| crystal | case | functional | remark | solute segregation energy from its most stable site in bulk Rh to the most favourable segregation site (negative for exothermic segregation) [eV] |
|---|---|---|---|---|
| F at the Σ5 [001] symmetric tilt grain boundary with (310) boundary plane in fcc Rh | 1.09 solute atoms/nm² | RPBE | the same calculation in r2SCAN missed its lab check | -1.33 |